Computed values

BEEF-vdW run on Sn2Se5 (space group C2/m) finished: formation energy = -0.2 eV/atom
PBEsol run on ruthenium monoboride (space group I4_1md) finished: bulk resistivity at room temperature = 25 μΩ-cm
PBEsol run on Ni5Ta (space group F-43m) finished: mean density of states in a window of roughly ±0.2 eV centred on EF = 0.741 states/eV per atom, isotropic shear modulus μ (Hill approximation) = 119.4 GPa, modulus of elasticity (Hill average) = 308.6 GPa, C11 = 390.7 GPa, C12 = 176.0 GPa, C44 = 128.2 GPa
PBEsol+DMFT run on NiMgO2 (space group P4/mmm) finished: maximum long-time d-shell magnetic moment in the paramagnetic phase = 1.879 Bohr magnetons, largest instantaneous d-shell magnetic moment = 1.909 Bohr magnetons
PBEsol run on Co4Pt (space group Immm) finished: mean atomic volume = 11 Å³/atom
HSE06 run on InCoIrSc (space group F-43m) (remark: without LO-TO splitting) finished: maximum zone-center phonon frequency (no LO-TO splitting) = 266 cm⁻¹
r2SCAN run on ZnCuPtSc (space group F-43m) finished: mean atomic volume = 15 Å³/atom
PET-MAD-S 1.6+D3(BJ) (machine-learned potential) run on SrBa2S3 (space group P-3m1) finished: lowest q = 0 optical phonon frequency ν_opt (minus sign if imaginary) = 69.93 cm⁻¹, isotropic average of the lattice thermal conductivity tensor at room temperature = 5.430 W/(m K), lattice thermal conductivity perpendicular to the c axis at room temperature = 5.485 W/(m K), κph ∥ c at room temperature = 5.319 W/(m K), average lattice thermal conductivity of the isotopically pure crystal at room temperature = 5.460 W/(m K)
HSEsol run on Pd2In (space group P-1) finished: calculated bandgap energy = 0.0 eV
r2SCAN run on Zn7S3Te4 (space group Imm2), sheared by +3% between the [001] and [100] axes finished: lowest q = 0 optical phonon frequency ν_opt (minus sign if imaginary) = 38.03 cm⁻¹
HSE06 run on BNbO4 (space group I-4) finished: formation energy = -2.6 eV/atom
HSE06 run on Pt2YBa (space group P4/mmm) (remark: without LO-TO splitting) finished: maximum zone-center phonon frequency (no LO-TO splitting) = 174 cm⁻¹